| Compound | Space group | Method | Result |
|---|---|---|---|
| calcium hexafluoroplatinate | R-3 | r²SCAN shifted to the HSE06 gap | long-wavelength refractive index 1.58; high-frequency dielectric constant ε∞ 2.50; index of refraction n for 589 nm light 1.60; long-wavelength birefringence 0.018; double refraction for 589 nm light 0.020; constringence 51 |
| Cd3BeO4 | Pmn21 | r²SCAN shifted to the HSE06 gap | long-wavelength refractive index 2.08; high-frequency dielectric constant ε∞ 4.34; index of refraction n for 589 nm light 2.38; long-wavelength birefringence 0.002; double refraction for 589 nm light 0.135; photon energy hν at the 1 per micron onset of direct absorption 1.88 eV |
| K2Zr(BO3)2 | R-3m | r²SCAN shifted to the HSE06 gap | long-wavelength refractive index 1.72; high-frequency dielectric constant ε∞ 2.95; index of refraction n for 589 nm light 1.74; long-wavelength birefringence 0.080; double refraction for 589 nm light 0.085; constringence 49 |
| BiCdSe2Cl | C2/m | r²SCAN shifted to the HSE06 gap+SOC | long-wavelength refractive index 3.05; high-frequency dielectric constant ε∞ 9.29; index of refraction n for 589 nm light 3.93; long-wavelength birefringence 0.517; double refraction for 589 nm light 1.303; photon energy hν at the 1 per micron onset of direct absorption 1.96 eV |